DFT results

| Formula | Symmetry | System | Method | Remark | Result |
|---|---|---|---|---|---|
| Nb2Ir2In | P4/mbm | - | PBEsol | - | energy of formation -0.4 eV per atom |
| Mn$_3$FePt$_4$ | P4/mmm | - | PET-OMat-S (machine-learned potential) | not the ground state | volume 15 Å³ per atom |
| Ge₃TeSeS₄ | - | ultrathin sheet | PBEsol | doubtful | ionization potential 5.6 eV |
| Ag2Bi2ZrO4Se2 | I4/mmm | - | HSE06 | - | onset of strong absorption (10 per μm) 2.237 eV; reflectance at 589 nm 33.47 %; refractive index at 589 nm 3.735; refractive index at 193 nm 1.802; extinction coefficient at 193 nm 1.960 |